{"compound": "ZnTiBr6", "space_group": "R-3", "system": "on the lattice of ZnTiCl6", "method": "PBEsol", "average distance from each atom to its closest neighbor [Å]": 2.441, "average Br-site bond length (2 nearest neighbors) [Å]": 2.464}
{"compound": "PdCo5", "space_group": "R32", "system": "[1-100] axis strained by -3%, remaining dimensions unchanged", "method": "PBEsol", "average distance from each atom to its closest neighbor [Å]": 2.427, "d_min(Co–first shell) [Å]": 2.403, "maximum first-shell bond length around cobalt [Å]": 2.529}